First-principles data

fcc silver, +2% strain applied along the [001] axis; PET-OMat-S (machine-learned potential); ΔE vs. the undeformed cell 0.879 meV per atom; uniaxial normal stress (compression negative) 0.868 GPa